compound & symmetry & case & theory & result \\
\hline
NiAg$_2$Cu$_4$ & Cm & - & r2SCAN meta-GGA & cell length a 8.420 Å; length of lattice vector b 3.664 Å; c-axis length 5.940 Å; calculated density 9.680 g/cm^3; ⟨d$_{NN}$⟩ 2.583 Å; β angle of the conventional unit cell 98.33 ° \\
YPd$_6$Zn$_5$(0 1 0) slab & Cmmm & 18.5-Å-thick slab & HSE06 hybrid DFT & DOS near E$_F$ (about ±0.2 eV) 0.326 states/eV per atom \\